crystal, symmetry, system, functional, remark, defect formation enthalpy ΔH_f [eV]
monoclinic ordered BeAl₁.₅Ga₀.₅O₄, "Pm, #6", "neutral Al monovacancy (V_Al) (site 1 of 3), 42-atom simulation cell, with respect to the elemental phases", PW91, doubtful: it includes the strain energy of another functional's geometry, 11.86